Simulation summary

r2SCAN run on W on a Ru site at the Σ9 (221)[1-10] symmetric tilt grain boundary of CsCl-structured RuAl, substituting on the most compressed Ru site, one solute atom per 0.80 nm² (remark: not checked against measurements) finished: bulk-to-segregation-site energy difference for the solute, substitutional in bulk RuAl as reference (negative = exothermic segregation) = 0.03 eV